Computed values

Q: What does r2SCAN meta-GGA give for ScHf2P3 [Pnma]?
A: The electron occupation of the 3d subshell per scandium atom is 1.9, the occupied Sc 3d band centre relative to E_F is -3.42 eV, the electron occupation of the 5d subshell per hafnium atom is 3.1, the electron occupation of the 3p subshell per phosphorus atom is 3.9 and the occupied P 3p band centre relative to E_F is -4.15 eV.

Q: What does r2SCAN meta-GGA give for cubic AlGaCo2 [Fm-3m]?
A: The electron occupation of the 3d subshell per cobalt atom is 8.0, the occupied Co 3d band centre relative to E_F is -2.08 eV, the electron occupation of the 4s subshell per gallium atom is 1.0, the occupied Ga 4s band centre relative to E_F is -8.11 eV, the electron occupation of the 4p subshell per gallium atom is 2.4 and the occupied Ga 4p band centre relative to E_F is -4.66 eV.

Q: What does r2SCAN meta-GGA give for rhombohedral Al8Sc3La [R3m]?
A: The electron occupation of the 3p subshell per aluminum atom is 2.3 and the occupied Al 3p band centre relative to E_F is -3.26 eV.

Task: estimate the r2SCAN meta-GGA result for monoclinic GaSc3O [C2/m].
Answer: electron occupation of the 2p subshell per oxygen atom 4.9 and occupied O 2p band centre relative to E_F -6.47 eV